Simulation summary

crystal	system	functional	average length of the stretching bonds [Å]	Cartesian interatomic force constant along the bond [eV/Å²]	participation of the named motion in the band [%]
Q³ α-cristobalite SiO₂(101) surface (4.9 SiOH nm⁻²)	band of the Si-O stretch of OH bonded to Si (mixed with the bend of OH bonded to Si; motion of the slab's own bonds; 10 modes per cell) at the reacting site before the step O-H* + HfCp2Cl2 → O-Hf(C5H5)2Cl* + HCl, in-plane cell area of 1.6 nm²	r2SCAN+rVV10	1.630	26.3	56